{"compound": "clean GaN(10-10), with one In atom in the nearest like top site that isn't bonded to the site", "system": "reaction NH3(g) → NH2* + H* (dissociative adsorption; NH2 goes to the Ga atom and H to the N atom) at two bonded surface atoms (bare Ga and bare N), 1.32 nm² cell", "method": "transition-state theory on ωB97M-V//r2SCAN+rVV10", "remark": "r2SCAN+rVV10 missed its lab check on barriers; the adsorbed state is at another site", "log10 of the rate coefficient in s⁻¹ for crossing the barrier out of the adsorbed state at 700 °C": 8.7, "log10 of the rate coefficient in s⁻¹ for crossing the barrier out of the adsorbed state at 900 °C": 9.5, "log10 of the rate coefficient in s⁻¹ for crossing the barrier out of the adsorbed state at 1100 °C": 10.1}
{"compound": "α-cristobalite SiO2(101) with 4.9 single silanols per nm²", "system": "reaction O-Si(SiCl3)Cl2* + H2O + H2O → O-Si(SiCl3)Cl(OH)* + HCl + H2O (co-reactant's ligand exchange; following O-H* + Si2Cl6 → O-Si(SiCl3)Cl2* + HCl; the grafted Si is bonded to one O of the surface; SiCl3 = trichlorosilyl), 1.63 nm² cell", "method": "transition-state theory on HSE06-D3(BJ)//r2SCAN+rVV10", "remark": "r2SCAN+rVV10 missed its lab check on barriers; the products lie above the transition state", "log10 of the rate coefficient in s⁻¹ for crossing the barrier out of the adsorbed state at 100 °C": 2.6, "log10 of the rate coefficient in s⁻¹ for crossing the barrier out of the adsorbed state at 200 °C": 4.3, "log10 of the rate coefficient in s⁻¹ for crossing the barrier out of the adsorbed state at 300 °C": 5.4, "log10 of the rate coefficient in s⁻¹ for crossing the barrier out of the adsorbed state at 400 °C": 6.2}
{"compound": "uncovered Mo(110) surface", "system": "reaction NH2* → NH* + H* (ligand's decomposition on a metal; following NH3 → NH2* + H), 1.12 nm² surface cell", "method": "transition-state theory on rev-vdW-DF2//r2SCAN+rVV10", "common logarithm of the reaction rate constant over the barrier (s⁻¹) at T = 100 °C": 8.2, "common logarithm of the reaction rate constant over the barrier (s⁻¹) at T = 200 °C": 9.2, "common logarithm of the reaction rate constant over the barrier (s⁻¹) at T = 300 °C": 9.8, "common logarithm of the reaction rate constant over the barrier (s⁻¹) at T = 400 °C": 10.3}
{"compound": "AlN(10-10), with one NH2 on each top Al and one H on each top N", "system": "reaction N-AlMe(OiPr)* + H → N-Al(OiPr)(CH2)* + H2 (hydrogen abstraction by a radical; following N-H* + AlMe2(OiPr) → N-AlMe(OiPr)* + CH4; the grafted Al is bonded to one N and one NH2 of the surface), 0.93 nm² cell", "method": "transition-state theory on r2SCAN+rVV10", "remark": "not checked against measurements", "log10 of the rate coefficient in s⁻¹ for crossing the barrier out of the adsorbed state at 300 °C": 11.4, "log10 of the rate coefficient in s⁻¹ for crossing the barrier out of the adsorbed state at 400 °C": 11.7}
{"compound": "bare Si(001)-2×1 surface", "system": "reaction Sb (second layer) + Si (top layer) → Sb (top layer) + Si (second layer) (direct exchange between the top two layers; the two bonded atoms swap places directly, with no adatom or vacancy to help), 2.36 nm² surface cell", "method": "transition-state theory on RPBE//r2SCAN+rVV10", "remark": "not checked against measurements; a bare dimer is flat rather than buckled in some state; its electronic state is in doubt", "common logarithm of the reaction rate constant over the barrier (s⁻¹) at T = 400 °C": 7.9, "common logarithm of the reaction rate constant over the barrier (s⁻¹) at T = 600 °C": 9.2, "common logarithm of the reaction rate constant over the barrier (s⁻¹) at T = 800 °C": 10.0, "common logarithm of the reaction rate constant over the barrier (s⁻¹) at T = 1000 °C": 10.5}
{"compound": "α-Al2O3(0001) slab with a fluorinated surface holding 15.3 F per nm²", "system": "ligand transfer F* + Ga(CH3)3 → CH3* + GaF(CH3)2, which hands CH3 to a top Al atom (originally bonded to 3 O and 3 F), 1.37 nm² surface cell", "method": "transition-state theory on HSE06-D3(BJ)//r2SCAN+rVV10", "remark": "r2SCAN+rVV10 missed its lab check on barriers; the products lie above the transition state", "log10 of the unimolecular rate constant in s⁻¹ at 150 °C, adsorbed state to transition state": -8.3, "log10 of the unimolecular rate constant in s⁻¹ at 250 °C, adsorbed state to transition state": -4.3, "log10 of the unimolecular rate constant in s⁻¹ at 350 °C, adsorbed state to transition state": -1.6}
{"compound": "Si0.5Ge0.5(100)-(2×1), with one Cl on each dimer atom", "system": "etch step (*Ge)SiCl3 → *GeCl + SiCl2(g) (SiCl2 leaving; once the site has reacted with 2 Cl2), at the Si that starts bonded to Cl at 2.07, Cl at 2.07, Cl at 2.08, Cl at 2.69 and Ge at 2.55 Å, whose 2.07 Å bond breaks, whose 2.55 Å bond breaks, 1.22 nm² cell", "method": "transition-state theory on r2SCAN+rVV10", "remark": "this method missed its lab check on barriers; includes the strain of a crowded layer; one random arrangement of the alloy", "decadic logarithm of the rate coefficient in s⁻¹ for passage over the barrier at 25 °C": -6.2, "decadic logarithm of the rate coefficient in s⁻¹ for passage over the barrier at 250 °C": 2.2, "decadic logarithm of the rate coefficient in s⁻¹ for passage over the barrier at 600 °C": 6.7}
{"compound": "Ge(100)-(2×1), with one H on each dimer atom", "system": "etch step (*Ge)2(*GeH)GeF + HF(g) + NH3(g) → (*Ge)2GeF2 + *GeH2 + NH3(g) (HF breaking the Ge-Ge dimer bond, with NH3 as the proton's relay), 1.28 nm² cell", "method": "transition-state theory on RPBE//r2SCAN+rVV10", "remark": "r2SCAN+rVV10 missed its lab check on barriers", "common logarithm of the rate coefficient in s⁻¹ for crossing the barrier from the adsorbed state at 25 °C": -4.8, "common logarithm of the rate coefficient in s⁻¹ for crossing the barrier from the adsorbed state at 250 °C": 2.5, "common logarithm of the rate coefficient in s⁻¹ for crossing the barrier from the adsorbed state at 600 °C": 6.3}
{"compound": "Si(111), with one H on each top Si atom", "system": "etch step (*Si)3SiF + HF(g) + H2O(g) → (*Si)2SiF2 + *SiH + H2O(g) (HF breaking the Si-Si back bond, with H2O as the proton's relay), 1.15 nm² cell", "method": "transition-state theory on ωB97M-V//r2SCAN+rVV10", "remark": "r2SCAN+rVV10 missed its lab check on barriers; a lower path may exist; other bonds change too", "log10 of the unimolecular rate constant in s⁻¹ at 25 °C, adsorbed state to transition state": -23.4, "log10 of the unimolecular rate constant in s⁻¹ at 250 °C, adsorbed state to transition state": -8.6, "log10 of the unimolecular rate constant in s⁻¹ at 600 °C, adsorbed state to transition state": -0.7}
{"compound": "W(110) with 0.9 F per nm² on its terrace", "system": "etch step *WO + *F → WOF(g) (the W is an adatom, and takes F from the terrace), 1.13 nm² cell", "method": "transition-state theory on RPBE//r2SCAN+rVV10", "remark": "not checked against measurements; the products lie above the transition state", "log10(k [s⁻¹]) of the activated step at 25 °C": -2.9, "log10(k [s⁻¹]) of the activated step at 250 °C": 3.9, "log10(k [s⁻¹]) of the activated step at 600 °C": 7.5}
{"compound": "clean As-terminated Si(001)-(2×1)", "system": "reaction N (adatom) + As (top layer) → N (top layer) + As (adatom) (an adatom's exchange into the top layer), 2.36 nm² surface cell", "method": "transition-state theory on r2SCAN+rVV10", "remark": "not checked against measurements", "base-10 logarithm of the rate constant (s⁻¹) at 400 °C, with an intermediate as the initial state": 8.1, "base-10 logarithm of the rate constant (s⁻¹) at 600 °C, with an intermediate as the initial state": 9.2, "base-10 logarithm of the rate constant (s⁻¹) at 800 °C, with an intermediate as the initial state": 9.8, "base-10 logarithm of the rate constant (s⁻¹) at 1000 °C, with an intermediate as the initial state": 10.3}
{"compound": "Nb(110) with 3.3×10¹⁴ cm⁻² F adsorbed on the terrace", "system": "etch step *NbF3 + *F → NbF4(g) (the Nb is an adatom, and takes F from the terrace), 1.23 nm² surface cell", "method": "transition-state theory on r2SCAN+rVV10", "remark": "not checked against measurements; a higher saddle may lie on the way; the initial surface has a lower form; the products lie above the transition state", "log10(k [s⁻¹]) of the activated step at 25 °C": 6.2, "log10(k [s⁻¹]) of the activated step at 250 °C": 9.4, "log10(k [s⁻¹]) of the activated step at 600 °C": 11.1}
{"compound": "otherwise H-terminated GaN(0001)", "system": "reaction NH2* + H* → NH* + H2(g) (elimination from an adsorbed fragment; the group's H leaves with the other site's H) at two neighbouring top atoms (Ga-NH2 and Ga-H), 3/4 ML H, 1.05 nm² supercell", "method": "transition-state theory on RPBE//r2SCAN+rVV10", "remark": "not checked against measurements; the surface rearranged as it relaxed", "common logarithm of the reaction rate constant over the barrier (s⁻¹) at T = 700 °C": 4.6, "common logarithm of the reaction rate constant over the barrier (s⁻¹) at T = 900 °C": 6.1, "common logarithm of the reaction rate constant over the barrier (s⁻¹) at T = 1100 °C": 7.2}
{"compound": "(0001)-oriented GaN with an otherwise H-terminated surface and one Al in place of the nearest top atom of the same kind that is not bound to the reacting site", "system": "reaction CH3* + H* → CH4(g) (recombinative desorption) at two neighbouring top atoms (Ga-CH3 and Ga-H), 3/4 ML H, 1.05 nm² supercell", "method": "transition-state theory on rev-vdW-DF2//r2SCAN+rVV10", "remark": "r2SCAN+rVV10 missed its lab check on barriers", "common logarithm of the reaction rate constant over the barrier (s⁻¹) at T = 700 °C": 1.2, "common logarithm of the reaction rate constant over the barrier (s⁻¹) at T = 900 °C": 3.2, "common logarithm of the reaction rate constant over the barrier (s⁻¹) at T = 1100 °C": 4.7}
{"compound": "β-Si3N4(0001) with 6.0 NH2 and 6.0 NH per nm²", "system": "reaction N-HfCl2(NH2)* + NH3 → N-HfCl(NH2)2* + HCl (co-reactant's ligand exchange; following N-H* + HfCl4 → N-HfCl3* + HCl and then N-HfCl3* + NH3 → N-HfCl2(NH2)* + HCl; the grafted Hf is bonded to one N and three NH2 of the surface), 1.50 nm² cell", "method": "transition-state theory on r2SCAN+rVV10", "remark": "this method missed its lab check on barriers; the products lie above the transition state", "base-10 logarithm of the rate constant (s⁻¹) at 300 °C, with an intermediate as the initial state": 3.5, "base-10 logarithm of the rate constant (s⁻¹) at 400 °C, with an intermediate as the initial state": 4.9}
{"compound": "stepped 4H-SiC(000-1) surface with bilayer steps, H-terminated except at the reaction site", "system": "reaction SiH2Cl* + H* → SiH2* + HCl(g) (elimination from an adsorbed fragment; the group's Cl leaves with the other site's H, and its Si atom bonds to that site) at an atom of a step's edge and the lower terrace's nearest (Si-SiH2Cl and C-H), 2.62 nm² surface cell", "method": "transition-state theory on rev-vdW-DF2//r2SCAN+rVV10", "remark": "not checked against measurements", "common logarithm of the reaction rate constant over the barrier (s⁻¹) at T = 1100 °C": 3.1, "common logarithm of the reaction rate constant over the barrier (s⁻¹) at T = 1350 °C": 4.7, "common logarithm of the reaction rate constant over the barrier (s⁻¹) at T = 1600 °C": 5.8}
{"compound": "clean silicon (001) 2×1 surface under an equibiaxial in-plane strain of −3.0%", "system": "reaction P (second layer) + Si (top layer) → P (top layer) + Si (second layer) (direct exchange between the top two layers; the two bonded atoms swap places directly, with no adatom or vacancy to help), 2.22 nm² surface cell", "method": "transition-state theory on r2SCAN+rVV10", "remark": "not checked against measurements", "common logarithm of the reaction rate constant over the barrier (s⁻¹) at T = 400 °C": 4.1, "common logarithm of the reaction rate constant over the barrier (s⁻¹) at T = 600 °C": 6.2, "common logarithm of the reaction rate constant over the barrier (s⁻¹) at T = 800 °C": 7.6, "common logarithm of the reaction rate constant over the barrier (s⁻¹) at T = 1000 °C": 8.5}